Calculations on a 2D sheet of ordered InSe0.5S0.5 with PBE+D3(BJ) yield a theoretical lowest direct band-gap energy E_dir of 1.853 eV. With PBE+D3, we obtain for a 2D sheet of ordered In0.5Ga0.5S (two monolayers stacked with a 180° twist, sulfur above sulfur) a theoretical lowest direct band-gap energy E_dir of 1.577 eV. Calculations on a sheet of BiSbSeTe2 with LDA yield a theoretical lowest direct band-gap energy E_dir of 1.008 eV. Calculations on a 2D sheet of SnSb2Te4 (2L, θ = 0°, Te aligned over a deeper Te atom) with HSE06@PBE yield a theoretical lowest direct band-gap energy E_dir of 0.539 eV. With PBE+D4, we obtain for a 2D sheet of ordered In0.5Ga0.5Se0.5Te0.5 (double layer, 180° relative rotation, Se facing a hollow of the other layer) a theoretical lowest direct band-gap energy E_dir of 1.064 eV. With HSE06@PBE, we obtain for a 2D sheet of SnSb2Se2Te2 a theoretical lowest direct band-gap energy E_dir of 0.508 eV. Calculations on a 2D sheet of ordered GaSe0.5S0.5 (bilayer, 180° twist, S on top of Ga) with LDA yield a theoretical lowest direct band-gap energy E_dir of 1.561 eV. With PBE+D3(BJ), we obtain for a sheet of InGaSSe (two layers, turned 180°, S over Se) a theoretical lowest direct band-gap energy E_dir of 1.388 eV. Calculations on a 2D sheet of GeScSbSe4 (parallel-stacked bilayer, Se on top of Se) with PBE+D3(BJ) (remark: doubtful: the gap is so narrow that the bands may be crossed or inverted) yield a theoretical lowest direct band-gap energy E_dir of 0.067 eV. With LDA, we obtain for a sheet of PtO2 (two layers, turned 180°, O over a deeper O) a theoretical lowest direct band-gap energy E_dir of 1.948 eV. With HSE06@PBE, we obtain for a 2D sheet of germanium monoselenide (parallel-stacked bilayer, Ge on top of Ge) a theoretical lowest direct band-gap energy E_dir of 2.365 eV. Calculations on a 2D sheet of molybdenum(IV) telluride with optB86b-vdW yield a theoretical lowest direct band-gap energy E_dir of 1.102 eV.